We ran r2SCAN on TiMnMo in Imma (remark: doubtful) and found that its softest optical mode frequency at q = 0 (negative if unstable) is 150.0 cm⁻¹.
When MgAl2O4 spinel in Fd-3m (uniaxial strain ε = -0.8% along [110]) is calculated with PBEsol, the strain energy is 0.574 meV atom⁻¹ and the uniaxial stress σ (positive in tension) is -2.163 GPa.
We ran HISS on NbW2B6 in R-3m and found that its V/N is 8.7 Å³ per atom.
When Mn2OSe in I-42d is calculated with PET-OMat-S (machine-learned potential) (remark: not the ground state), the softest optical mode frequency at q = 0 (negative if unstable) is 67.38 cm⁻¹.
When RuGe2 in Pnnm is calculated with PBEsol, the bulk modulus B is 106 GPa.
When Sr2TeI2 in P-3m1 is calculated with LDA, the V/N is 39.0 Å³ per atom.
We ran HSE06 on PdNiSi2 in Pmn21 (remark: doubtful: it includes the strain energy of another functional's geometry) and found that its E_form is -0.54 eV/atom.
We ran MACE-MPA-0 (machine-learned potential) on InGa5B2As8 in R3m and found that its V/N is 22.1 Å³ per atom.
We ran HSE06 on Al4CS4 in Cmc21 and found that its E_form is -0.90 eV/atom.
When SnWMoSe6 in Cm is calculated with LDA (remark: doubtful: the gap is so narrow that the bands may be crossed or inverted), the computed bandgap is 0.04 eV.
When Co4AlIn2Ge in Pmmm is calculated with r2SCAN, the softest optical mode frequency at q = 0 (negative if unstable) is 79.29 cm⁻¹.
We ran PBEsol+D3(BJ) on Rb2AgAlCl6 in Fm-3m and found that its V/N is 24.4 Å³ per atom.
When CdAl4As4S in R3m ((10-10) in-plane biaxial strain of -0.5%) is calculated with r2SCAN, the computed bandgap is 1.92 eV.
We ran PBEsol on Y5Zn in P4/mmm and found that its softest optical mode frequency at q = 0 (negative if unstable) is 61.45 cm⁻¹, its 300 K lattice-scattering resistivity in the basal plane is 52.49 μΩ-cm, its phonon-limited electrical resistivity ρc at 300 K is 137.8 μΩ-cm, its electron-phonon coupling parameter is 0.471 and its mean free path of electrons at 300 K is 2.728 nm.
We ran PET-MAD-S 1.6 (machine-learned potential) on PbC2Si5 in Cm (remark: doubtful: it relaxed to a cell whose proportions differ from the given one's by over 8%; without LO-TO splitting) and found that its highest Γ-point phonon frequency is 749 cm⁻¹.
When Ca2MgIn3Zn4 in C222 is calculated with r2SCAN, the V/N is 22.2 Å³ per atom.